Computed values

tetragonal PbCdZn$_{2}$Se$_{4}$ (100) (space group I-4), 9.2 Å slab by HISS -> calculated minimum direct energy gap 3.184 eV
monoclinic InAl$_{2}$Sb$_{3}$ (010) (space group Cc), 13.3 Å slab by HISS+SOC -> calculated minimum direct energy gap 1.736 eV
monoclinic CsRb$_{2}$LaF$_{6}$ (010) (space group C2/m), 14.0 Å slab by HSEsol -> calculated minimum direct energy gap 6.971 eV
Al$_{2}$Se$_{3}$, (110) film, ~7 Å thick by HSE06 -> calculated minimum direct energy gap 3.175 eV